DFT results

NbMo2Pt2Si6 (Cm) was studied in PET-OMat-S (machine-learned potential), where its lowest zone-centre optic mode frequency (negative when imaginary) equals 65.03 cm-1. Within PBEsol, rhombohedral B₄NPSb₂ (#160) is found to have a volume of 14 A^3/atom. hexagonal NiIrRaSe₆ (#187) was studied in rMS-RPBEl (remark: doubtful: the cell's symmetry or starting geometry may have kept it from a lower structure), where its formation energy per atom equals -0.4 eV per atom. trigonal Nb₅Ta₄ (#164) was studied in PBEsol, where its volume equals 18 A^3/atom. Within r2SCAN, trigonal AgLaSeSO₈ (#156) (biaxially strained by +1.2% in the (0001) plane) is found to have a ΔE vs. the undeformed cell of 1.032 meV/atom and an average in-plane stress (tensile positive) of 1.063 GPa. Within r2SCAN, CaTeSe2 (P4mm) is found to have a volume of 28 A^3/atom. Within PET-MAD-S 1.6 (machine-learned potential), tetragonal AlCd₄Hf₅ (#123) (biaxially strained by +0.5% in the (001) plane) is found to have a ΔE vs. the undeformed cell of 0.538 meV/atom and an average in-plane stress (tensile positive) of 0.855 GPa. Within r2SCAN-L, B2PAs (R3m) (+1.2% biaxial strain in the (10-10) plane) is found to have a volume of 13 A^3/atom. Within MACE-MPA-0 (machine-learned potential), tetragonal Al₂Pt₄La (#139) (remark: without LO-TO splitting) is found to have a maximum zone-center phonon frequency (no LO-TO splitting) of 332 cm-1. tetragonal TiCo₂Mo (#139) (5 GPa) was studied in PBEsol, where its volume equals 12 A^3/atom. tetragonal Zn₄O₃S (#121) was studied in r2SCAN, where its theoretical band gap equals 1.3 eV. Within SOGGA, cubic SrGeBr₆ (#225) is found to have a theoretical band gap of 0.3 eV. Within r2SCAN, TaSiGe (P3112) is found to have a volume of 15 A^3/atom. Within PBEsol, tetragonal ZnNiY₂ (#123) is found to have a volume of 20 A^3/atom. Within LDA, rhombohedral In₃VO₆ (#146) (FM state) is found to have a magnetic moment of 0.2 Bohr magnetons per atom. hexagonal MoZrSi (#189) was studied in AM05 (remark: doubtful: it includes the strain energy of another functional's geometry), where its formation energy per atom equals -0.7 eV per atom. Within v2-sregTM, TiMnAs (P-62m) (spins parallel) is found to have a theoretical band gap of 0.0 eV. Within r2SCAN, orthorhombic Ti₂As (#62) is found to have a volume of 16 A^3/atom. monoclinic CaO₆I₂ (#15) was studied in r2SCAN, where its CBM effective mass equals 0.77 m0. Within mBEEF, tetragonal Ga₃CuPd₄La₂ (#115) (remark: doubtful: it includes the strain energy of another functional's geometry) is found to have a formation energy per atom of -0.9 eV per atom. Ti3PtS8 (R-3m) (+3% biaxial strain in the (0001) plane) was studied in r2SCAN+D3(BJ), where its theoretical Eg (direct) equals 0.473 eV. tetragonal SnFeMg (#129) (UUDD spin arrangement) was studied in PBEsol (remark: doubtful), where its energy relative to the FM-initialized state equals 33.46 meV per Fe atom. trigonal HgPb₅SeTe₅ (#156) was studied in PBEsol, where its formation energy per atom equals -0.3 eV per atom. Within PBEsol, rhombohedral Au₂Mg₂SrSi₂ (#166) is found to have a theoretical band gap of 0.0 eV. MoPt2 (Immm) (at 4 GPa) was studied in TM, where its DOS within ~0.2 eV of EF equals 0.596 states/eV per atom and its average vF equals 5.457 10⁵ m/s. Within PET-OMat-S+D3(BJ) (machine-learned potential), rhombohedral CaS₂C₂O₆F₆ (#148) (+2.4% (0001) biaxial strain, out-of-plane dimension fixed) is found to have a ΔE vs. the undeformed cell of 0.732 meV/atom and an average in-plane stress (tensile positive) of 0.283 GPa. Within r2SCAN+rVV10, trigonal GeC (germanium carbide) (#156) (biaxially strained by -1% in the (0001) plane) is found to have a volume of 12 A^3/atom. Within r2SCAN, tetragonal Co₄W₂Nb (#107) (lattice parameters set to NbW₂Mo₄ values) is found to have a mean distance to the closest neighbouring atom of 2.722 Å and a ⟨dNN⟩ (Co site, 8-fold coordination) of 2.731 Å. trigonal Zn₄Cd₂S₅Te (#143) was studied in PET-OMAD-S (machine-learned potential), where its K0 equals 65 GPa. tetragonal Mg₈RhU₂ (#123) was studied in LDA (remark: doubtful: it includes the strain energy of another functional's geometry), where its formation energy per atom equals 0.4 eV per atom. tetragonal Hf₂CuSb₃ (#115) was studied in HSE12+SOC, where its theoretical band gap equals 0.0 eV. Within PBEsol, tetragonal PdNiYb₂Sb₂ (#115) (remark: doubtful: the cells may be in different spin or electronic states, so their differences needn't come from the stated change) is found to have a C44 of 36.44 GPa.